HfMo$_{3}$S$_{5}$Te$_{3}$ (space group #156) / HSE06+D3(BJ) / lowest optical-branch frequency at the BZ center (negative for an imaginary mode) 21.65 cm-1
CrB-type YGe, +2.4% shear strain between [010] and [100] / SevenNet-0 (machine-learned potential) / lowest optical-branch frequency at the BZ center (negative for an imaginary mode) 72.46 cm-1
Cu$_{2}$SbNS$_{8}$ (space group #5) / HSE06+D3(BJ) / lowest optical-branch frequency at the BZ center (negative for an imaginary mode) 41.60 cm-1
silicon ditelluride (SiTe$_{2}$) (space group #14) / r2SCAN+D3(BJ) / lowest optical-branch frequency at the BZ center (negative for an imaginary mode) 41.90 cm-1
FeSi-type manganese monosilicide, +0.75% biaxial strain in the (001) plane / GGA-PBEsol / lowest optical-branch frequency at the BZ center (negative for an imaginary mode) 210.9 cm-1
Zn5S2Te3 (space group Imm2) / GGA-PBEsol / lowest optical-branch frequency at the BZ center (negative for an imaginary mode) 45.00 cm-1
Cs$_{3}$VO$_{2}$S$_{2}$ (space group #44) / GGA-PBEsol / lowest optical-branch frequency at the BZ center (negative for an imaginary mode) 32.14 cm-1 / ⟨ε$_{∞}$⟩ 3.333 / n$_{avg}$ (long-wavelength limit, mean over directions) 1.825
Cd$_{4}$MgBeSe$_{5}$Te (space group #8) / r²SCAN / lowest optical-branch frequency at the BZ center (negative for an imaginary mode) 33.17 cm-1